DFT results

| formula | symmetry | case | functional | remark | site energy (0.0 Å from the fault's middle, in hexagonal stacking) [eV] | site energy (2.4 Å from the fault's middle, in cubic stacking) [eV] | site energy (4.8 Å from the fault's middle, in cubic stacking) [eV] |
|---|---|---|---|---|---|---|---|
| Au | Fm-3m | tin on a gold site at a coherent twin boundary (CTB) on (111), relative to the bulk site | r2SCAN (VASP) | not checked against measurements | -0.047 | -0.032 | -0.003 |